Computed values

rhombohedral NaSbOSe [#160] / r2SCAN+D4 / m_e*: 0.33 m_0
monoclinic LaYSc2O6 (lanthanum yttrium scandium oxide) [#8], (001) plane strained biaxially by +2% / DFT-LDA / m_e*: 1.43 m_0
rhombohedral ordered In1.5Ga0.5O3 [#155] / rSCAN / m_e*: 0.20 m_0
Sr3Sn2O7 [I4/mmm] / DFT (PBEsol) / m_e*: 0.32 m_0
rhombohedral InGaAl2O6 (indium gallium aluminum oxide) [#146], (0001) plane strained biaxially by +0.8% / DFT (PBE) / m_e*: 0.29 m_0
rhombohedral Hf3Si3N8 [#146] / DFT (PBE) (remark: doubtful) / m_e*: 1.01 m_0
cubic Na6Se2O8FCl [#225], lattice fixed to that of Na6S2O8FCl / DFT (PBEsol) / m_e*: 0.54 m_0
palladium ditelluride, isolated sheet / r2SCAN meta-GGA (remark: doubtful) / m_e*: 1.17 m_0
cubic mercuric sulfate [#216] / DFT (PBE) / m_e*: 0.44 m_0
cubic Ge2AlTaO6 [#225] / DFT (PBEsol) / m_e*: 0.27 m_0
Pb2ZrGeO6 [Pmm2] / DFT (PBE) / m_e*: 0.75 m_0
orthorhombic SnGeSi2O8 [#47], +1.5% axial strain in the [010] direction / revPBE+D3(BJ) / m_e*: 0.28 m_0
tetragonal scandium tantalate [#119], -1.5% axial strain in the [100] direction / DFT (PBEsol) / m_e*: 0.48 m_0
Sr2HfTiO6 [Amm2], +1% biaxial strain in the (001) plane / DFT (PBEsol) / m_e*: 2.22 m_0
orthorhombic TiWO5 (titanium tungsten oxide) [#31] / DFT (PBE) / m_e*: 0.84 m_0
SiPI [Ima2] / PBE+D3(BJ) (remark: doubtful: the gap is so narrow that the bands may be inverted) / m_e*: 0.33 m_0
tetragonal KLaZr2O6 (potassium lanthanum zirconium oxide) [#123] / PBEsol+U / m_e*: 0.57 m_0
tetragonal PbCaZr2O6 (lead calcium zirconium oxide) [#121] / r2SCAN meta-GGA (remark: doubtful) / m_e*: 0.52 m_0
defect chalcopyrite HgGa2Se4 [I-4], +2% biaxial strain in the (001) plane, other dimensions held / DFT (PBEsol) / m_e*: 0.10 m_0
HfSiC2 [P63mc] / DFT-LDA / m_e*: 0.47 m_0
tetragonal Ge3ZrO8 [#115], lattice fixed to that of Hf3ZrO8 / r2SCAN meta-GGA (remark: doubtful: the gap is so narrow that the bands may be inverted) / m_e*: 0.12 m_0
triclinic SnCdSiGeO7 [#1], -1.2% axial strain in the [010] direction / r2SCAN meta-GGA / m_e*: 0.32 m_0
hexagonal YLaH6O6 [#174] / DFT (PBE) / m_e*: 0.52 m_0
antiperovskite Na3OCl / DFT (PBE) / m_e*: 0.36 m_0